Calculated properties

amorphous phase of In-Ga-Zn-O with 2:3:1 cation stoichiometry, O atom (bonded to 1 In and 2 Ga; 2.46 Å from the defect) at an O vacancy with one H 4.2 Å away (charge -1; as H on metal; the missing O was bonded to 2 In and 2 Ga; the metals nearest to the vacant site are In at 1.6 Å, Zn at 1.8 Å, Ga at 1.9 Å, Ga at 3.1 Å and Ga at 3.6 Å)
functional: LAK on r2SCAN geometries
remark: such values missed their lab check; a learned potential made the glass; it may ionize in a larger cell; metals trap two of the electrons, and in HSE06 such forms are almost never as stable as charge +1
quadrupole coupling C_Q of ¹⁷O: 5.06 MHz

gas-phase oxidative addition MoHCp(CO)2 + SiH2Cl2 → MoH2(SiHCl2)Cp(CO)2
functional: collision theory for hard spheres 5 Å across
remark: not checked against measurements; no saddle was found, and the real rate may be far lower; may be far slower at low pressure
log10 of an upper bound on the rate constant in cm³ molecule⁻¹ s⁻¹ (100 °C, high-pressure limit): -9.6
log10 of an upper bound on the rate constant in cm³ molecule⁻¹ s⁻¹ (200 °C, high-pressure limit): -9.5
log10 of an upper bound on the rate constant in cm³ molecule⁻¹ s⁻¹ (300 °C, high-pressure limit): -9.5
log10 of an upper bound on the rate constant in cm³ molecule⁻¹ s⁻¹ (400 °C, high-pressure limit): -9.4

MoH2Cp2 adsorbed on Si-terminated tetragonal MoSi2(112) precovered with 3.6 N(CH3)2 per nm², slab cell with a surface area of 1.65 nm²
functional: RPBE//rev-vdW-DF2
remark: the same calculation in rev-vdW-DF2 missed its lab check on clean surfaces
adsorption energy (negative if bound): 2.19 eV

bare bixbyite In<sub>2</sub>O<sub>3</sub>(111) surface, ligand transfer O* + NbF5 → O-NbF4* + F*, which hands F to a top In atom (originally bonded to 5 O), 1.78 nm² slab cell
functional: RPBE//r2SCAN+rVV10
remark: not checked against measurements; a halogen has also taken the site of a surface O; includes a rearrangement of the surface
reaction energy (from the separated reactants to the product): -0.84 eV

CH<sub>3</sub>OH adsorbed on the Mo(321) surface precovered with 1.2 × 10^14 C<sub>6</sub>H<sub>6</sub>/cm², slab cell with a surface area of 1.67 nm²
functional: r2SCAN+rVV10//rev-vdW-DF2
remark: the same calculation in rev-vdW-DF2 missed its lab check on clean surfaces
adsorption energy (negative if bound): -1.08 eV

W (space group Im-3m, no. 229), ordered alloy with Si substituting for 1 of 16 W atoms, W<sub>15</sub>Si (Pm-3m), neutral cell, [100] uniaxial tension with lateral and shear stresses relaxed
functional: DFT-r2SCAN
transverse strain (perpendicular to the load and to [010], at 1% tensile strain): -0.3 %
transverse strain (perpendicular to the load and to [010], at 2.5% tensile strain): -0.7 %
transverse strain (perpendicular to the load and to [010], at 5% tensile strain): -1.4 %
transverse strain (perpendicular to the load and to [010], at 7.5% tensile strain): -2.2 %
transverse strain (perpendicular to the load and to [010], at 10% tensile strain): -3.0 %
transverse strain (perpendicular to the load and to [010], at 12.5% tensile strain): -3.9 %

amorphous In-Ga oxide (In:Ga = 1:5), Ga atom (bonded to 4 O; 3.38 Å from the defect) at an O vacancy (charge 0; the missing O was bonded to 1 In and 2 Ga; nearest metals Ga at 1.5 Å, In at 1.8 Å, Ga at 2.3 Å, Ga at 3.2 Å and Ga at 3.4 Å)
functional: LAK on r2SCAN geometries
remark: such values missed their lab check; a learned potential made the glass
quadrupole coupling C_Q of ⁷¹Ga: 12.1 MHz

bare θ-TaN(0001), ending in Ta, surface Ta atom (bonded to H and 3 N; level with the adsorbate-free surface's top heavy atom; one of 2 alike) beside reacted SiMe3(NMe2) (split into C4H12NSi (on Ta), CH2 (on Ta) and H (on Ta)), coverage 1.12 per nm²
functional: r2SCAN ΔSCF on r2SCAN+rVV10 geometries
remark: its lab check passed, but had no case like this; the surface is metastable, as it has a lower form; other products may be lower
core-level Ta 4f7/2 binding-energy shift (relative to the substrate's own line): -0.89 eV
initial-state part of the Ta 4f7/2 shift (relative to the substrate's own line): -0.44 eV
final-state (screening) part of the Ta 4f7/2 shift (relative to the substrate's own line): -0.45 eV

gaseous BHBr, name: bromohydridoboron
functional: binary-encounter-Bethe (BEB) theory on G0W0 levels//ωB97X-D3(BJ)
remark: not checked against measurements
total electron-impact ionization cross section at 70 eV: 6.65 Å²
total electron-impact ionization cross section at 100 eV: 6.21 Å²
total electron-impact ionization cross section at 200 eV: 4.63 Å²
total electron-impact ionization cross section at 500 eV: 2.59 Å²
total electron-impact ionization cross section at 1000 eV: 1.54 Å²

wurtzite AlN (space group P63mc), Ti on Al's site next to interstitial H, charge -1, spin 1/2, about Cs symmetry, nucleus: H with 1 Ti at 1.73 Å and 2 Al at 1.79 Å, part of the defect, 1.73 Å from the atom with the most spin
functional: DFT-HSE06
principal ¹H hyperfine value (smallest in size): 2.41 MHz
principal ¹H hyperfine value (middle in size): -30.5 MHz
principal ¹H hyperfine value (largest in size): -39.8 MHz

5-layer stack of InSe in AbbA CaaC BccB CaaC AbbA stacking, sites labeled bottom to top, uppercase for anions and lowercase for cations
functional: optB86b-vdW
remark: not checked against measurements
mean electrostatic potential at layer 2's atoms minus layer 1's (from the bottom): 28.9 mV
mean electrostatic potential at layer 3's atoms minus layer 2's (from the bottom): 11.9 mV
mean electrostatic potential at layer 4's atoms minus layer 3's (from the bottom): -11.9 mV
mean electrostatic potential at layer 5's atoms minus layer 4's (from the bottom): -29.0 mV

beryllium in place of an tantalum atom in amorphous Ni<sub>50</sub>Ta<sub>50</sub>, arithmetic mean over sites
functional: RPBE on r2SCAN geometries
remark: not checked against measurements; a learned potential made the glass; some hops differ from the host atom's; only 2 sites gave a value; sites were chosen for an easy hop of the host's atom
binding energy to a neighbouring Ta vacancy (positive if they attract): -0.34 eV